We ran r2SCAN+rVV10 on HgBeTe2 in Pmc21 and found that its pressure derivative of the band gap is -16.8 meV/GPa, its computed slope of Eg versus the natural logarithm of volume is 0.85 eV, its computed logarithmic volume derivative of the minimum direct bandgap is -2.52 eV and its hydrostatic bulk modulus is 50.5 GPa.
We ran r2SCAN+rVV10 on C₈H₁₉AlCl₂N₂ in P2₁ and found that its pressure derivative of the band gap is 232 meV/GPa, its computed slope of Eg versus the natural logarithm of volume is -2.09 eV, its computed logarithmic volume derivative of the minimum direct bandgap is -2.15 eV and its hydrostatic bulk modulus is 9.0 GPa.
We ran r2SCAN+rVV10 on MoO2Cl2·H2O in Pmn21 and found that its pressure derivative of the band gap is -59.6 meV/GPa, its computed slope of Eg versus the natural logarithm of volume is 1.34 eV, its computed logarithmic volume derivative of the minimum direct bandgap is 1.49 eV and its hydrostatic bulk modulus is 22.6 GPa.
We ran r2SCAN+U on Ba₂TaMoO₆ in Fm3̄m and found that its pressure derivative of the band gap is -30.4 meV/GPa, its computed slope of Eg versus the natural logarithm of volume is 5.15 eV, its computed logarithmic volume derivative of the minimum direct bandgap is 4.20 eV, its fractional change in magnetic moment per fractional change in volume is 0.28 and its hydrostatic bulk modulus is 169 GPa.
We ran r²SCAN on Ca₃P₄O₁₃ in C2/c and found that its pressure derivative of the band gap is 82.5 meV/GPa, its computed slope of Eg versus the natural logarithm of volume is -5.68 eV, its computed logarithmic volume derivative of the minimum direct bandgap is -5.85 eV and its hydrostatic bulk modulus is 68.9 GPa.
We ran r2SCAN+U on MgFeTiO₄ in P4₁22 and found that its pressure derivative of the band gap is -11.1 meV/GPa, its computed slope of Eg versus the natural logarithm of volume is 1.81 eV, its computed logarithmic volume derivative of the minimum direct bandgap is 2.05 eV, its fractional change in magnetic moment per fractional change in volume is 0.03 and its hydrostatic bulk modulus is 163 GPa.
We ran r²SCAN on CuPO3F in P-1 and found that its pressure derivative of the band gap is 37.9 meV/GPa, its computed slope of Eg versus the natural logarithm of volume is -0.94 eV, its computed logarithmic volume derivative of the minimum direct bandgap is -0.93 eV, its fractional change in magnetic moment per fractional change in volume is -0.03 and its hydrostatic bulk modulus is 24.9 GPa.
When Ba2Pb in Pnma is calculated with r²SCAN, the pressure derivative of the band gap is -8.7 meV/GPa, the computed slope of Eg versus the natural logarithm of volume is 0.17 eV, the computed logarithmic volume derivative of the minimum direct bandgap is 0.17 eV and the hydrostatic bulk modulus is 19.7 GPa.
We ran r²SCAN on SrCaAg₂As₂ in P3̄m1 and found that its pressure derivative of the band gap is 58.6 meV/GPa, its computed slope of Eg versus the natural logarithm of volume is -3.14 eV, its computed logarithmic volume derivative of the minimum direct bandgap is -3.14 eV and its hydrostatic bulk modulus is 53.6 GPa.
When AlTiO3 in P1 is calculated with r2SCAN+U, the pressure derivative of the band gap is -10.8 meV/GPa, the computed slope of Eg versus the natural logarithm of volume is 2.45 eV, the computed logarithmic volume derivative of the minimum direct bandgap is 2.29 eV, the fractional change in magnetic moment per fractional change in volume is 0.15 and the hydrostatic bulk modulus is 226 GPa.
We ran r2SCAN+U on BaNi(CO3)2 in R-3m and found that its pressure derivative of the band gap is 43.8 meV/GPa, its computed slope of Eg versus the natural logarithm of volume is -3.49 eV, its computed logarithmic volume derivative of the minimum direct bandgap is -3.88 eV, its fractional change in magnetic moment per fractional change in volume is 0.01 and its hydrostatic bulk modulus is 79.7 GPa.
We ran r2SCAN+U on Mn3O2(BO3) in Pbam and found that its pressure derivative of the band gap is 6.6 meV/GPa, its computed slope of Eg versus the natural logarithm of volume is -1.07 eV, its computed logarithmic volume derivative of the minimum direct bandgap is -0.86 eV, its fractional change in magnetic moment per fractional change in volume is 0.17 and its hydrostatic bulk modulus is 161 GPa.